Simulation summary

Calculations on CdTe [F-43m] (under [221] uniaxial tensile stress) with RPBE yield a tensile stress (true) at 1% extension of 0.40 GPa, a tensile stress (true) at 2.5% extension of 0.96 GPa, a tensile stress (true) at 5% extension of 1.88 GPa, a tensile stress (true) at 7.5% extension of 2.69 GPa, a tensile stress (true) at 10% extension of 3.35 GPa and a tensile stress (true) at 12.5% extension of 3.86 GPa.
Calculations on ZrN [Fm-3m] (in tension along [221], other stresses relaxed) with r²SCAN yield a tensile stress (true) at 15% extension of 41.3 GPa, a tensile stress (true) at 17.5% extension of 44.3 GPa, a tensile stress (true) at 20% extension of 46.4 GPa, a tensile stress (true) at 22.5% extension of 47.8 GPa, a tensile stress (true) at 25% extension of 48.5 GPa and a tensile stress (true) at 27.5% extension of 48.9 GPa.
Calculations on ordered Te-for-W substitution (1 per 16 W sites) in W [Im-3m] (W15Te cell in Pm-3m, no net charge, uniaxial-stress tension in [100], other stress components zero) with RPBE yield a tensile stress (true) at 14% extension of 20.8 GPa, a tensile stress (true) at 15% extension of 20.7 GPa, a tensile stress (true) at 16.2% extension of 20.1 GPa and a tensile stress (true) at 17.5% extension of 18.8 GPa.
With RPBE, we obtain for AlAs [F-43m] (under a constant hydrostatic tension of 2 GPa, in tension along [111], other stresses relaxed, stress and strain counted from the hydrostatic state) a tensile stress (true) at 15% extension of 9.80 GPa, a tensile stress (true) at 16.2% extension of 9.65 GPa and a tensile stress (true) at 17.5% extension of 9.30 GPa.
Calculations on W5Si3 [I4/mcm] (W5Si3-type structure, in tension along [001], other stresses relaxed) with RPBE (remark: past the first instability in r2SCAN) yield a tensile stress (true) at 37.5% extension of 29.7 GPa, a tensile stress (true) at 40% extension of 29.7 GPa, a tensile stress (true) at 42.5% extension of 29.2 GPa and a tensile stress (true) at 45% extension of 28.4 GPa.
Calculations on BAs [F-43m] (tensile axis [111], superimposed isotropic tension held at 2 GPa, remaining stresses relaxed, with the hydrostatically expanded crystal as the stress and strain reference) with GGA-PBEsol yield a tensile stress (true) at 15% extension of 27.0 GPa, a tensile stress (true) at 16.2% extension of 26.7 GPa and a tensile stress (true) at 17.5% extension of 25.5 GPa.
With r²SCAN, we obtain for FeAl [Pm-3m] (under [100] uniaxial tensile stress) (remark: a lower, probably false magnetic state was set aside; run without spin, though a magnetic state lies lower at the highest stress) a tensile stress (true) at 1% extension of 1.96 GPa, a tensile stress (true) at 2.5% extension of 4.71 GPa and a tensile stress (true) at 5% extension of 8.78 GPa.
With GGA-PBEsol, we obtain for ordered Be-for-In substitution (1 per 8 In sites) in InP [F-43m] (F-43m In7BeP8 cell, zero net charge, [111] tensile loading, transverse and shear stresses relaxed) a tensile stress (true) at 20% extension of 11.0 GPa, a tensile stress (true) at 21.2% extension of 10.8 GPa and a tensile stress (true) at 22.5% extension of 9.65 GPa.